First-principles data

Within PBEsol, CaWO4 (space group I41/a) is found to have an orientationally averaged electronic relative permittivity εr,∞ of 3.962, a n_avg (long-wavelength limit, mean over directions) of 1.990 and an extraordinary minus ordinary refractive index of 0.024. Experiment gives it an electronic permittivity of 3.5 (single crystal, along c), a refractive index of 1.918 (scheelite, at 589 nm) and a size of the birefringence of 0.016 (scheelite, single crystal, at 589 nm).
YTeF (space group Pnma) (at the lattice parameters of YSeF) was studied in PBEsol, where its orientationally averaged electronic relative permittivity εr,∞ equals 7.343 and its n_avg (long-wavelength limit, mean over directions) equals 2.710.
BeZnSi2Sb2P2 (space group C2) was studied in r2SCAN (remark: doubtful), where its orientationally averaged electronic relative permittivity εr,∞ equals 11.47 and its n_avg (long-wavelength limit, mean over directions) equals 3.387.
Within r2SCAN, Ga3PAsSb (space group Imm2) (remark: doubtful) is found to have an orientationally averaged electronic relative permittivity εr,∞ of 12.25, a directionally averaged lattice thermal conductivity κL at room temperature of 23.69 W/mK, a κl,avg (300 K, no isotope scattering) of 24.25 W/mK and a n_avg (long-wavelength limit, mean over directions) of 3.500.